Simulation summary

Interstitial Mo in 2H-MoSe2 [P63/mmc] was studied in r²SCAN+rVV10 with HSE06 band edges, where its trap level Et − Ev (0/1+) equals 0.93 eV and its trap depth Ec − Et (0/1+) equals 0.46 eV.

Within r²SCAN+SOC, monoclinic V2P3O10 [P2_1/m] is found to have a MAE density of 0.060 MJ/m³ and a magneto-crystalline anisotropy energy E_MCA of 0.033 meV per magnetic atom.

A fluorine-on-oxygen substitution (FO) in rhombohedral Ba3Lu4O9 [R3] (site 9b at 0.0 0.54 0.58) was studied in r²SCAN with HSE06 band edges (remark: further charges may be stable), where its trap depth Ec − Et (0/1+) equals 0.39 eV.

Within r2SCAN, orthorhombic Y3RhN [Cmcm] is found to have a magnetic moment per atom of 0.00 μB per atom.

A neutral vacant boron site (VB) in monoclinic CuBSeS [Cc] (B-rich) was studied in r2SCAN (remark: ends as Cu on B's site, 4.7 Å from a vacancy of Cu), where its energy of formation equals 0.60 eV.

Within r2SCAN, orthorhombic SrAgAuGa2 [Imm2] is found to have an EFG tensor eigenvalue Vzz for Au of 20.4 ×10²¹ V/m², an electric field gradient asymmetry η at the gold nucleus of 0.20, a magnitude of the Au quadrupole coupling constant of 270 MHz and a highest NQR transition frequency for Au of 136 MHz.

Within r2SCAN, monoclinic Mg8Pt2Ga [C2/m] is found to have an EFG tensor eigenvalue Vzz for Pt of 5.53 ×10²¹ V/m² and an electric field gradient asymmetry η at the platinum nucleus of 0.11.

triclinic Cu2InAlSe3S [P1] was studied in r2SCAN, where its √⟨u_a²⟩ of Cu at 298 K equals 0.133 Å, its Cu rms displacement from equilibrium along b, ⟨u_b²⟩^(1/2), at 298 K equals 0.135 Å, its rms vibrational amplitude of copper in the c direction at 298 K equals 0.133 Å, its √⟨u_a²⟩ of In at 298 K equals 0.107 Å, its In rms displacement from equilibrium along b, ⟨u_b²⟩^(1/2), at 298 K equals 0.106 Å and its rms vibrational amplitude of indium in the c direction at 298 K equals 0.105 Å.

Within r2SCAN, monoclinic CaVOS2 [C2/m] is found to have a density of states at the Fermi level of 0.13 per eV per atom and a band-structure Sommerfeld coefficient γ_band of 1.55 mJ/(mol K²).

triclinic C10H24Br3HgN [P-1] was studied in r²SCAN+rVV10, where its magnitude of the Hg quadrupole coupling constant equals 185 MHz and its highest NQR transition frequency for Hg equals 106 MHz.

tetragonal TiHg2Cd [P4/mmm] was studied in r2SCAN, where its magnitude of the Hg quadrupole coupling constant equals 175 MHz and its highest NQR transition frequency for Hg equals 87.8 MHz.

Within r²SCAN+U, Na3Co2PdO6 [C2] is found to have a volume of 10.3 Å³ per atom.

Within r2SCAN, BaZnFe6O11 [R-3m] is found to have a Curie–Weiss temperature of -942 K.

Within r2SCAN, monoclinic Mn2TiSe4 [Cm] is found to have a √⟨u_a²⟩ of Se at 298 K of 0.096 Å, a Se rms displacement from equilibrium along b, ⟨u_b²⟩^(1/2), at 298 K of 0.091 Å and an rms vibrational amplitude of selenium in the c direction at 298 K of 0.092 Å.

Within r²SCAN+SOC, tetragonal Fe6Ge2C [P4/mmm] is found to have an orbital contribution to the C magnetic moment with spins oriented along the c axis of 0.005 μ_B.

A potassium-on-barium substitution (KBa) in orthorhombic perovskite barium titanate (in the growth that favours it most) was studied in r²SCAN with HSE06 band edges (remark: further charges may be stable; By its imaginary polar vibration the perfect crystal would distort at 0 K, and these numbers are for the undistorted form), where its E_form (EF at midgap) equals 0.14 eV.